Calculated properties

formula  symmetry  case  method  remark  result
Zr(NMe2)4 adsorbed on fluorinated α-Al2O3(0001), with 15.3 bridging F per nm²  -  coverage 0.73 per nm², intact  rev-vdW-DF2//r2SCAN+rVV10  not checked against measurements  adsorption energy (negative if bound) -0.47 eV
transition state of the gas-phase ligand exchange Ir(MeCp)(chd) + AlCl3 → Ir(chd)Cl + Al(MeCp)Cl2  -  singlet path, step 1 of 2; chd: 1,3-cyclohexadiene  ωB97X-D3(BJ)  -  Ir-C distance (bond that the reaction breaks) 2.17 Å; Ir-C Mayer bond order (bond that the reaction breaks) 1.33; Al-Cl distance (bond that the reaction breaks) 2.15 Å; Al-Cl Mayer bond order (bond that the reaction breaks) 0.98; Ir-Cl distance (bond that the reaction forms) 2.89 Å; Ir-Cl Mayer bond order (bond that the reaction forms) 0.17
MgF2 in its bulk form  P42/mnm  etch reaction MgF2(s) + 2 pyridine(g) → MgF2(py)2(g) (py = pyridine)  ωB97M-V//r2SCAN+rVV10  only r2SCAN+rVV10 has a lab check's verdict  overall reaction energy per atom removed 1.63 eV
clean (100) surface of TiN  -  reaction MoCp2H2 → MoH2(C5H5)* + C5H5* (MoCp2H2 = bis(cyclopentadienyl)dihydridomolybdenum) at a full inhibitor layer of acetylacetone (enol) (bound by Hacac → C5H7O2* + ½ H2; 3.4 per nm²), 1.78 nm² cell, gas at 10 Pa  transition-state theory on rev-vdW-DF2//r2SCAN+rVV10  not checked against measurements; a structure isn't fully relaxed; from a constrained structure, not a true saddle; with estimated vibrations  Arrhenius activation energy of the reaction from the adsorbed state (250 °C) 5.31 eV; log10 of the rate constant of the reaction from the adsorbed state in s⁻¹ (250 °C) -38.8; log10 of the reaction probability per collision (250 °C) -52.2
(Mg, Hf)-codoped GaN in the rocksalt structure (16.7% and 16.7% of cation sites, respectively)  -  stress-free, one quasi-random Ga32Mg8Hf8N48 cell  r²SCAN  the same calculation in HSE06 missed its lab check  calculated band gap (counting any defect levels) 2.28 eV
In-Ga-Zn oxide (amorphous, 5:1:3 metal atomic ratio)  -  In atom (bonded to 5 O; 2.89 Å from the defect) at interstitial H (charge +1; as a hydroxyl; nearest metals Zn at 2.3 Å, In at 2.6 Å, In at 2.7 Å, In at 2.8 Å and In at 2.9 Å)  HSE06 on r2SCAN geometries  such values missed their lab check, which had only other elements; a learned potential made the glass  quadrupole coupling C_Q of ¹¹⁵In -201 MHz
rocksalt MgO with 1 Mg replaced by Be in a supercell of 16 formula units  -  (111) film clamped to the lattice of NbN, space group Cm  DD-PBE0 on r2SCAN+rVV10 geometries  not checked against measurements  calculated band gap 6.62 eV
the gas-phase dissociation Se(OH)(OMe) → Se(OH) + OCH3  -  -  B2GP-PLYP-D3(BJ)//ωB97X-D3(BJ)  not checked against measurements  bond dissociation energy at 0 K 2.41 eV
gas-phase dissociative electron attachment e⁻ + AlH(iBu) → AlH⁻ + iBu  -  -  CCSD(T)//ωB97X-D3(BJ)  not checked against measurements  thermochemical threshold energy at 0 K 1.56 eV
clean Si(001)-2×1, strained by +3.0% in its plane, with its top layer of As  -  reaction 2 As (top layer) → As2(g) + a dimer vacancy (desorption of a group V dimer) at the two atoms of one dimer (bare As and bare As), 2.51 nm² cell  rev-vdW-DF2//r2SCAN+rVV10  not checked against measurements; for the first to leave a perfect terrace  reaction energy (to the separated products) 6.02 eV
three-pulse thermal ALD process for RuAl with RuF5 first, Al(CH3)3 second and H2 third on Al-terminated RuAl(100)  -  doses: 10 Pa for 2 s then 100 Pa for 10 s then 100 Pa for 10 s, with 5 s purges  a mean-field microkinetic model on rev-vdW-DF2 (worse than guessing on published processes)  this model missed its lab check; saturation is unsure, as dense layers rebuild the surface; no growth of RuAl, with solid AlF3 favoured; that may be false, as this functional puts deposition too far uphill  net Al growth per cycle (100 °C) 0.00 atoms/nm²; net Ru growth per cycle (100 °C) 0.00 atoms/nm²
In-Ga-Zn oxide (amorphous, 10:1:1 metal atomic ratio)  -  O atom (neighbours Ga at 1.86 Å (which has 4 O), In at 2.15 Å (6 O), In at 2.20 Å (6 O), In at 2.32 Å (7 O)), defect-free, quenched sample 1, 1 eV broadening, energy scale calibrated to ZnO's measured peak  r2SCAN with half a core hole  not checked against measurements; a learned potential made the glass  peak cross-section of the O K-edge absorption (1st of 2 peaks) 0.96 Mb; peak cross-section of the O K-edge absorption (2nd of 2 peaks) 1.32 Mb
In-Ga-Zn oxide (amorphous, 2:1:2 metal atomic ratio)  -  O atom (bonded to 1 In, 1 Ga and 1 Zn; to 1 In, 1 Ga and 2 Zn without the defect; 2.84 Å from the defect) at an O vacancy (charge +2; the missing O was bonded to 1 In, 1 Ga and 1 Zn; nearest metals Zn at 2.3 Å, Ga at 2.7 Å, In at 3.0 Å, In at 3.1 Å and Ga at 3.4 Å)  r²SCAN  not checked against measurements; a learned potential made the glass; without the cell's charged background, about 0.2 eV higher per unit of positive charge; with the core hole its sign may differ  initial-state O 1s binding-energy shift (relative to its element's mean in the defect-free film) -0.23 eV; initial-state O 1s binding-energy shift (relative to the same atom without the defect) -0.07 eV
low-k OSG Si-C scission by OH⁻(aq) with N(CH3)4⁺(aq) (cluster model Si(OSiH3)3-CH3)  -  3 further explicit waters, etchant at 1 mol/L, its parts already together, associative path  r2SCAN-D4/SMD//B3LYP-D4  this method missed its lab check; the change with temperature is unreliable  log10 of the Eyring rate per bond in s⁻¹ (80 °C, 1 mol/L of preassociated etchant) -7.8
quartz (SiO2)  P3221  substitutional Pd impurity at the Si site, net spin 1 μB at charge -1 and 0 μB at charge -2, in a metastable form at charge -2  HSE06  a lower electronic state was found; a lower state was found; such energies were too low in their lab check  vertical emission energy if radiative (electron capture at charge -1) 1.33 eV; vertical photoionization energy (electron release from charge -2) 3.90 eV; vertical emission energy if radiative (hole capture at charge -2) 3.92 eV; vertical photoionization energy (hole release from charge -1) 6.49 eV
TaB  Cmcm  -  PBEsol + Boltzmann transport  the same calculation in r2SCAN missed its lab check  electron mean free path at 295 K, as ρλ over the phonon-limited resistivity (along a) 17.1 nm; electron mean free path at 295 K, as ρλ over the phonon-limited resistivity (along b) 16.6 nm; electron mean free path at 295 K, as ρλ over the phonon-limited resistivity (along c) 17.3 nm; current-weighted electron mean free path at 295 K (along a) 18.8 nm; current-weighted electron mean free path at 295 K (along b) 18.1 nm; current-weighted electron mean free path at 295 K (along c) 18.6 nm